Calculations on Nb on Si's site in β-Si3N4 (space group P63/m) (charge -1, spin 1, about Cs symmetry, nucleus: Si with 4 N at 1.67 to 1.73 Å, 3.18 Å from the atom with the most spin) with DD-PBE0 on HSE06 geometries (remark: the isotropic part lacks core polarization) yield a Si-29 contact hyperfine constant of -16.9 MHz and a ²⁹Si anisotropic HFCC A_aniso (A∥ = A_iso + 2A_aniso) of -1.18 MHz.
Calculations on an Al–C defect pair (Al(Si)–C(Si)) in 3C-SiC (space group F-43m) (3C polytype, charge 0, spin 1/2, about Cs symmetry, nucleus: Si with 4 C at 1.88 to 1.93 Å, 3.31 Å from the atom with the most spin, mean of 2 alike) with DD-PBE0 on HSE06 geometries (remark: the isotropic part lacks core polarization) yield a Si-29 contact hyperfine constant of 4.66 MHz and a ²⁹Si anisotropic HFCC A_aniso (A∥ = A_iso + 2A_aniso) of -0.22 MHz.
With HSE06, we obtain for a Cu interstitial (Cu(i)) in Si (charge 0, spin 1/2, about Td symmetry, nucleus: Si with 4 Si at 2.35 to 2.36 Å, 4.78 Å from the atom with the most spin, mean of 4 alike) (remark: probably depends on the cell's size; the isotropic part lacks core polarization) a Si-29 contact hyperfine constant of -66.5 MHz and a ²⁹Si anisotropic HFCC A_aniso (A∥ = A_iso + 2A_aniso) of -2.11 MHz.
With DD-PBE0 on HSE06 geometries, we obtain for a C–Hf defect pair (C(Si)–Hf(Si)) in quartz (SiO2) (space group P3_221) (charge +1, spin 1/2, about C1 symmetry, nucleus: Si with 4 O at 1.59 to 1.68 Å, 1.68 Å from the atom with the most spin) (remark: the isotropic part lacks core polarization) a Si-29 contact hyperfine constant of 39.2 MHz and a ²⁹Si anisotropic HFCC A_aniso (A∥ = A_iso + 2A_aniso) of -0.80 MHz.